Co substituting for Si at the Σ3 (112)[1-10] symmetric tilt grain boundary in fluorite CoSi2, 2.89 solute atoms per nm² / r2SCAN + Landauer transport (remark: this method missed its lab check on pure metals' clean boundaries; what a magnetic solute adds depends strongly on the functional; the functionals differ on the solute's moment; may not be converged) / RA_↑: 3.77 fΩ m² / specific resistance, ↓ spin channel only: 4.25 fΩ m²
Mo at the Σ9 (221)[11̄0] symmetric tilt grain boundary in fcc Cu, substituting for Cu, 1.3 solute atoms per nm² / LDA + Landauer transport (remark: the same calculation in r2SCAN missed its lab check on pure metals' clean boundaries; what a magnetic solute adds depends strongly on the functional; the functionals differ on the solute's moment; may not be converged; its magnetic state is unsure) / RA_↑: 1.11 fΩ m² / specific resistance, ↓ spin channel only: 1.11 fΩ m²
Co substituting for Ru at the Σ3 (112)[1-10] symmetric tilt grain boundary in CsCl-type RuAl, 1.15 solute atoms per nm² / r2SCAN + Landauer transport (remark: this method missed its lab check on pure metals' clean boundaries; the functionals differ widely on the added resistance; what a magnetic solute adds depends strongly on the functional; the functionals differ on the solute's moment; may not be converged) / RA_↑: 1.59 fΩ m² / specific resistance, ↓ spin channel only: 1.64 fΩ m²
Mn substituting for Al at the Σ3 (111)[11̄0] symmetric tilt grain boundary in CsCl-type NiAl, 1.76 solute atoms per nm² / r2SCAN + Landauer transport (remark: this method missed its lab check on pure metals' clean boundaries; what a magnetic solute adds depends strongly on the functional; may not be converged) / RA_↑: 1.45 fΩ m² / specific resistance, ↓ spin channel only: 1.84 fΩ m²
Mn at the symmetric Σ9 (114)[11̄0] tilt GB in Mo (bcc), substituting for Mo, 2.37 solute atoms per nm² / PBEsol + Landauer transport (remark: the same calculation in r2SCAN missed its lab check on pure metals' clean boundaries; what a magnetic solute adds depends strongly on the functional; the functionals differ on the solute's moment; may not be converged; its magnetic state is unsure) / RA_↑: 1.66 fΩ m² / specific resistance, ↓ spin channel only: 1.66 fΩ m²
Ni at the Σ5 (310)[001] symmetric tilt grain boundary in fcc Rh, substituting for Rh, 4.38 solute atoms per nm² / PBEsol + Landauer transport (remark: the same calculation in r2SCAN missed its lab check on pure metals' clean boundaries; the functionals differ widely on the added resistance; what a magnetic solute adds depends strongly on the functional; the functionals differ on the solute's moment; may not be converged; its magnetic state is unsure) / RA_↑: 1.01 fΩ m² / specific resistance, ↓ spin channel only: 1.01 fΩ m²
hcp Ti (202̄1)[12̄10] symmetric tilt boundary / PBEsol + Landauer transport (remark: the same calculation in r2SCAN missed its lab check; the boundary changed form in its last relaxation; its magnetic state is unsure) / RA_↑: 3.64 fΩ m² / specific resistance, ↓ spin channel only: 3.64 fΩ m²
Co at a (112̄3)[11̄00] STGB in hcp Ru, substituting for Ru, 3.63 solute atoms per nm² / r2SCAN + Landauer transport (remark: this method missed its lab check on pure metals' clean boundaries; the solute changed the boundary's structure; what a magnetic solute adds depends strongly on the functional; the functionals differ on the solute's moment; may not be converged) / RA_↑: 1.30 fΩ m² / specific resistance, ↓ spin channel only: 1.24 fΩ m²
manganese on the Al sublattice at the Σ5 (310)[001] symmetric tilt grain boundary in L1₂-ordered Al₃Sc, 0.95 solute atoms per nm² / PBEsol + Landauer transport (remark: the same calculation in r2SCAN missed its lab check on pure metals' clean boundaries; what a magnetic solute adds depends strongly on the functional; may not be converged) / RA_↑: 3.64 fΩ m² / specific resistance, ↓ spin channel only: 3.74 fΩ m²